Calculated properties

crystal, symmetry, case, method, remark, substitutional energy [eV]
2H-YCuO2, "P63/mmc, no. 194", "In(Cu), 1/8 substitution", vdW-DF, doubtful: it includes the strain energy of another functional's geometry, 0.55
Ba2VN3, Cmce, "P substituting for N (site 2 of 3), 1 in 12", DFT-PBEsol, -, 0.87
InGaSSe, "C2/m, no. 12", "Pb(Ga), 1/6 substitution", r2SCAN+D3(BJ), -, 0.90
Sc4PdGa3, Pmm2, "Ta substituting for Sc (next to 7 Ga), 1 in 16", hybrid DFT (HSE06), -, 1.41
NbWAlC, "P-3m1, no. 164", "Ge(Al), 1/8 substitution", r2SCAN+SOC, -, 0.70
Rh2Pd, "I4/mmm, no. 139", "Ni(Rh), 1/18 substitution", r2SCAN+rVV10, "doubtful: the cells may be in different spin or electronic states, so their differences needn't come from the stated change", -0.13
LaCu3S3, "R-3, no. 148", "Se(S), 1/12 substitution", DFT-PBEsol, -, 0.40
CaV2O5, "P21/m, no. 11", "Ir(Ca), 1/4 substitution", DFT-PBEsol, doubtful: it relaxed to a cell whose proportions differ from the given one's by over 8%, 7.77
AuSbS2, "P-1, no. 2", "Hf(Sb), 1/8 substitution", AM05, doubtful: it includes the strain energy of another functional's geometry, -3.03
LaPdGaAl, R3m, "Cd substituting for Ga, 1 in 8", PET-OMAD-S (machine-learned potential), -, 0.86
IrIn3, "Cmcm, no. 63", "Sn(In) (3-fold site), 1/18 substitution", MACE-MPA-0 (machine-learned potential), -, 0.08
LaYCo2, "C2, no. 5", "Zn(Co) (site 1 of 2), 1/14 substitution", vdW-DF-cx, doubtful: it includes the strain energy of another functional's geometry, -0.40
K2Te3, Pnma, "Rb substituting for K, 1 in 24", DFT (LDA), doubtful: it includes the strain energy of another functional's geometry, 0.02
Ba2AgZn3, "Fmmm, no. 69", "Au(Ag), 1/4 substitution", DFT-PBEsol, -, -0.89
V2MoIr, "Fm-3m, no. 225", "Sn(V), 1/16 substitution", DFT-PBEsol, -, 0.84
Cd3Tl2Sb3, "P-1, no. 2", "Al(Cd) (3-fold site), 1/12 substitution", DFT (r2SCAN), -, 0.55
Cd3Zn3S2Se4, "Cm, no. 8", "Hg(Zn) (site 2 of 3), 1/9 substitution", DFT-PBEsol, -, 1.03
FeTi2O5, P-1, "S substituting for O (next to 2 Fe and 2 Ti), 1 in 20", DFT-PBEsol, doubtful: it relaxed to a cell whose proportions differ from the given one's by over 8%, 3.34
TiAl3-type Pd3In, "I4/mmm, no. 139", "Be(Pd) (site 2 of 2), 1/24 substitution", DFT-PBEsol, -, 0.48
ThNiAl, "P31m, no. 157", "Pb(Al), 1/9 substitution", SevenNet-0 (machine-learned potential), -, 0.83
La3BiO6, "R-3, no. 148", "Sr(La), 1/12 substitution", DFT-PBEsol, -, 2.48
Fe2AlGe, Pm-3m, "Ga substituting for Ge (site 1 of 2), 1 in 8", DFT-PBEsol, -, 0.04
TaNO, "C2/m, no. 12", "Bi(Ta) (next to 4 N and 2 O), 1/16 substitution", hybrid DFT (HSE06), -, 7.79
In3AlN3P, P3m1, "Sn substituting for In (next to 4 N), 1 in 12", PET-OMat-S (machine-learned potential), -, 0.68
W3VS7Se, P3m1, "Sb substituting for Se, 1 in 4", rVV10, -, 2.08
Ga3AlAsSb3, "P1, no. 1", "Te(Sb) (site 2 of 3), 1/12 substitution", rMS-RPBEl, doubtful: it includes the strain energy of another functional's geometry, 0.15
MnPd5S, P4/mmm, "Co substituting for Mn, 1 in 4", optPBE-vdW, doubtful: it includes the strain energy of another functional's geometry, 1.31
MnGa5, "I4/mcm, no. 140", "Ge(Ga) (9-fold site), 1/20 substitution", r2SCAN+rVV10, doubtful: it includes the strain energy of another functional's geometry, 0.13
SbSeCl, "R-3m, no. 166", "Ge(Sb), 1/8 substitution", PET-OMat-S+D3(BJ) (machine-learned potential), -, 0.37
ZnSnAsSb, "Cc, no. 9", "In(Sn), 1/8 substitution", DFT (r2SCAN), -, -0.03
Ba2Ca2SbBiS, "I4mm, no. 107", "N(S), 1/5 substitution", SevenNet-l3i5 (machine-learned potential), -, 1.59
Sc3FeSi3, "C2/m, no. 12", "Ti(Sc) (10-fold site), 1/18 substitution", MACE-MPA-0 (machine-learned potential), -, 0.32